First-principles data

Calculations on the removal of one surface atom as H2O(g) on rearranged form of bare monoclinic HfO2(001), after adsorbing 11.4 HBr per nm² (1.05 nm² cell) with rev-vdW-DF2//r2SCAN+rVV10 (remark: not checked against measurements; a rebuilt layer, which a real surface needn't reach; an upper bound) yield a removal energy (at the easiest site found, with any ligands taken from the surface) of 1.68 eV.

With HSE06-D3//r2SCAN+rVV10, we obtain for AlCl3 adsorbed on bare bixbyite In2O3(111) (coverage 0.56 per nm², intact) (remark: not checked against measurements) an adsorption energy (against half a free Al2Cl6 molecule) of -2.80 eV.